compound & symmetry & functional & reflectance at a wavelength of 450 nm [%] & reflectance at a wavelength of 550 nm [%] & reflectance at a wavelength of 633 nm [%] & reflectance at a wavelength of 650 nm [%] \\
\hline
Ti$_2$NbV$_2$B$_6$ & No. 65 & r2SCAN & 47 & 51 & 53 & 53 \\
Tc3Ru & P63/mmc & r2SCAN & 68 & 61 & 62 & 62 \\
MgRh2Sn & Fm-3m & r2SCAN & 43 & 52 & 47 & 47 \\
Mg$_8$RhSn$_2$ & No. 71 & r2SCAN & 66 & 67 & 64 & 64 \\
LaMg$_6$Sn$_2$ & No. 123 & r2SCAN & 68 & 68 & 69 & 69 \\
Co$_3$InSn$_2$ & No. 191 & r2SCAN & 46 & 48 & 50 & 51 \\
CaNi$_2$Zn$_3$ & No. 191 & r2SCAN & 59 & 51 & 47 & 48 \\
Ni7SnSb2 & I4/mmm & r2SCAN & 47 & 58 & 66 & 67 \\
ThAuSi & No. 187 & r2SCAN & 44 & 46 & 43 & 43 \\
NbRu$_3$Ga$_2$ & No. 123 & r2SCAN & 54 & 53 & 53 & 53 \\
Sc$_6$Sn$_2$As & No. 189 & r2SCAN & 41 & 45 & 47 & 47 \\
Ba$_3$PtAs$_4$ & No. 71 & r2SCAN+rVV10 & 37 & 36 & 33 & 34 \\